DFT results

baddeleyite (O2Zr), substitutional lanthanum on the zirconium site neighboring substitutional lanthanum on the zirconium site, charge -1, spin 1/2, about C1 symmetry, nucleus: Zr with 7 O at 2.07 to 2.20 Å, 2.18 Å from the atom with the most spin by PBEsol on HSE06 geometries (remark: this charge is never the stable one) → atomic spin population (Voronoi partitioning) -0.014 electrons
zinc-blende InP [F-43m], Mg on In's site next to a vacancy of P, charge +1, spin 1/2, about C3v symmetry, nucleus: In with 4 P at 2.55 to 2.59 Å, 4.03 Å from the atom with the most spin, mean of 3 alike by HSE06 (remark: this charge is never the stable one) → atomic spin population (Voronoi partitioning) 0.006 electrons, spin-up minus spin-down s occupation in the atom's PAW sphere 0.001 electrons, site-projected net spin of p character (PAW sphere) 0.004 electrons, atomic d spin population ρ_d (PAW sphere) 0.002 electrons
wurtzite ZnO [P63mc], Cu on Zn's site next to S on O's site, charge +2, spin 1/2, about C1 symmetry, nucleus: Cu with 2 O at 1.82 Å, 1 S at 2.18 Å and 2 Zn at 2.59 to 2.72 Å, part of the defect and with the most spin by PBEsol on HSE06 geometries → atomic spin population (Voronoi partitioning) 0.373 electrons
beta-N4Si3, substitutional magnesium on the silicon site neighboring substitutional boron on the silicon site, charge -2, spin 1/2, about Cs symmetry, nucleus: Si with 4 N at 1.72 to 1.74 Å, 1.74 Å from the atom with the most spin by HSE06 → atomic spin population (Voronoi partitioning) 0.014 electrons, spin-up minus spin-down s occupation in the atom's PAW sphere -0.004 electrons, site-projected net spin of p character (PAW sphere) -0.005 electrons, atomic d spin population ρ_d (PAW sphere) 0.011 electrons
rutile O2Sn [P42/mnm], substitutional nitrogen on the oxygen site neighboring substitutional nitrogen on the oxygen site, charge +1, spin 1/2, about C1 symmetry, nucleus: Sn with 5 O at 2.03 to 2.08 Å and 1 N at 2.13 Å, 2.13 Å from the atom with the most spin by r2SCAN on HSE06 geometries (remark: this charge is never the stable one) → atomic spin population (Voronoi partitioning) -0.006 electrons
4H-CSi [P63mc], interstitial oxygen atom neighboring silicon on the carbon site, 4H polytype, charge +1, spin 1/2, on the quasi-cubic site of C, about C1 symmetry, nucleus: Si with 1 O at 1.63 Å and 3 Si at 2.12 to 2.28 Å, part of the defect and with the most spin by PBEsol on HSE06 geometries (remark: this charge is never the stable one) → atomic spin population (Voronoi partitioning) 0.295 electrons
diamond cubic Si [Fd-3m], interstitial nickel atom neighboring tin on a lattice site, charge +1, spin 1/2, about Cs symmetry, nucleus: Si with 4 Si at 2.34 to 2.37 Å, 4.46 Å from the atom with the most spin, mean of 2 alike by PBEsol on HSE06 geometries (remark: sensitive to the k-mesh) → atomic spin population (Voronoi partitioning) 0.013 electrons
corundum (Al2O3), substitutional hafnium on the aluminum site neighboring substitutional fluorine on the oxygen site, charge +1, spin 1/2, about C1 symmetry, nucleus: Hf with 5 O at 1.99 to 2.12 Å and 1 F at 2.10 Å, part of the defect and with the most spin by DD-PBE0 on HSE06 geometries → atomic spin population (Voronoi partitioning) 0.544 electrons
diamond-cubic Ge [Fd-3m], N on Ge's site next to interstitial O, at the measured lattice, charge 0, spin 1/2, about C1 symmetry, nucleus: Ge with 4 Ge at 2.45 Å, 4.01 Å from the atom with the most spin by DD-PBE0 on HSE06 geometries → atomic spin population (Voronoi partitioning) 0.035 electrons
HfZrO4 [Pc], F on O's site next to Y on Hf's site, polar orthorhombic phase, Hf and Zr in alternate (001) planes, charge -1, spin 1/2, on the O site with 1 Hf and 2 Zr at a mean 2.11 Å, about C1 symmetry, nucleus: Zr with 6 O at 2.11 to 2.39 Å and 1 F at 2.18 Å, with the most spin by DD-PBE0 on HSE06 geometries (remark: this charge is never the stable one) → atomic spin population (Voronoi partitioning) 0.425 electrons
zircon-type HfO4Si, substitutional tin on the hafnium site, charge -1, spin 1/2, about D2d symmetry, nucleus: Hf with 8 O at 2.08 to 2.27 Å, 6.59 Å from the atom with the most spin, mean of 4 alike by HSE06 (remark: this charge is never the stable one) → atomic spin population (Voronoi partitioning) 0.001 electrons, atomic d spin population ρ_d (PAW sphere) 0.001 electrons
2H-AlN, substitutional magnesium on the aluminum site neighboring substitutional hafnium on the aluminum site, charge -1, spin 1/2, about Cs symmetry, nucleus: Hf with 5 N at 2.04 to 2.92 Å, part of the defect and with the most spin by PBEsol on HSE06 geometries → atomic spin population (Voronoi partitioning) 0.256 electrons
monoclinic HfO2, substitutional tungsten on the hafnium site neighboring substitutional tin on the hafnium site, charge 0, spin 1, about C1 symmetry, nucleus: Hf with 7 O at 2.05 to 2.24 Å, 3.56 Å from the atom with the most spin, mean of 2 alike by HSE06 → atomic spin population (Voronoi partitioning) 0.003 electrons, atomic d spin population ρ_d (PAW sphere) 0.002 electrons
A-La2O3, oxygen vacancy neighboring substitutional yttrium on the lanthanum site, charge +1, spin 1/2, on the O site with 6 La at a mean 2.73 Å, about Cs symmetry, nucleus: La with 6 O at 2.31 to 2.76 Å, 3.89 Å from the atom with the most spin, mean of 2 alike by HSE06 → atomic spin population (Voronoi partitioning) 0.118 electrons, spin-up minus spin-down s occupation in the atom's PAW sphere 0.003 electrons, site-projected net spin of p character (PAW sphere) 0.008 electrons, atomic d spin population ρ_d (PAW sphere) 0.015 electrons, f-orbital spin population in the atom's PAW sphere 0.005 electrons
α-quartz O2Si [P3221], silicon vacancy neighboring substitutional sulfur on the oxygen site, charge +1, spin 1/2, about C1 symmetry, nucleus: S with 2 O at 1.57 to 1.59 Å, part of the defect and with the most spin by DD-PBE0 on HSE06 geometries (remark: this charge is never the stable one) → atomic spin population (Voronoi partitioning) 0.537 electrons
sinoite (N2OSi2), substitutional aluminum on the silicon site neighboring substitutional aluminum on the silicon site, charge +1, spin 3/2, about C1 symmetry, nucleus: Si with 1 O at 1.61 Å and 3 N at 1.70 to 1.77 Å, 3.51 Å from the atom with the most spin by HSE06 → atomic spin population (Voronoi partitioning) -0.003 electrons, spin-up minus spin-down s occupation in the atom's PAW sphere -0.003 electrons, site-projected net spin of p character (PAW sphere) -0.009 electrons, atomic d spin population ρ_d (PAW sphere) 0.003 electrons